DFT results

When Ga4TeSe3 [P-3m1] (P-3m1 order with 0% unlike pairs) is calculated with LDA, the energy relative to the P-3m1 ordering with 17% unlike pairs is -0.228 meV per atom.
When Hf<sub>3</sub>S<sub>4</sub>Se<sub>2</sub> [P-3m1] (ordered, space group P-3m1, 33% unlike pairs) is calculated with PBE+D3(BJ), the energy relative to the P-3m1 ordering with 17% unlike pairs is -3.513 meV per atom.